Formula	Space group	System	Method	Remark	Result
orthorhombic Mg-La compound MgLa2	Cmcm	+1% biaxial strain in the (001) plane	DFT (r2SCAN)	-	V/N 34.4 Å³ per atom
triclinic Au2HPS4	P1	-	r2SCAN+D3(BJ)	-	V/N 21.2 Å³ per atom
orthorhombic Hg3Se2Te	C222	-	DFT (PBEsol)	-	heat of formation -0.18 eV/atom
orthorhombic indium tin fluoride InSnF5	Immm	-	DFT (r2SCAN)	doubtful: two programs disagree under PBEsol	b 7.668 angstrom
Hf2Mn3Ir	R-3m	-	DFT (PBEsol)	not the ground state	net magnetization 0.32 Bohr magnetons per atom
orthorhombic La-Pt-Mg compound La2Pt2Mg	Immm	-	WC	-	average DOS within approximately ±0.2 eV of the Fermi level 0.676 states/eV per atom
monoclinic nitrogen monosulfide	P2_1/c	at 1.5 GPa	HSE06+D3	without LO-TO splitting	top zone-centre optical mode 1013 cm⁻¹
tetragonal Cd-Zn-Ga compound CdZn2Ga	P4/mmm	-	HISS	-	V/N 18.0 Å³ per atom
monoclinic silver indium bismuth antimonide Ag4InBi3Sb4	Pm	on the lattice of Ag4InSn3Sb4	DFT (PBEsol)	-	average nearest-neighbor distance ⟨d_NN⟩ 2.928 angstrom; mean distance d_avg of the 15 nearest atoms from the Bi site 3.420 angstrom
monoclinic scandium gallium nitride Sc5GaN6	P2/m	-	DFT (PBEsol)	-	Hill shear modulus 144.0 GPa; aggregate Young's modulus Y (VRH) 352.3 GPa; Poisson's ratio ν_H in the Hill approximation 0.223; polycrystalline longitudinal sound velocity 9.165 km s⁻¹; polycrystalline shear wave velocity 5.471 km s⁻¹
rhombohedral Pd-Cu-Sn compound Pd2CuSn4	R-3m	+1.8% shear strain between [0001] and [1-100]	DFT (r2SCAN)	without LO-TO splitting	top zone-centre optical mode 214 cm⁻¹
BaCa3CdTe5	Cm	-	BEEF-vdW	-	heat of formation -1.40 eV/atom
tetragonal rubidium chromium bromide Rb2CrBr4	I4/mmm	-	HISS	-	maximum site-projected spin moment 3.735 μ_B
tetragonal Ti3C2N	I4/mmm	-	DFT (r2SCAN)	-	ρλ along the c-axis 11.75 10⁻¹⁶ Ω m²
monoclinic sodium lithium lutetium sulfide NaLi2Lu3S6	C2/m	-	vdW-DF-C09	-	V/N 19.7 Å³ per atom
orthorhombic YSO	Cmce	-	DFT (PBEsol)	doubtful	electron effective mass m* 0.51 m_e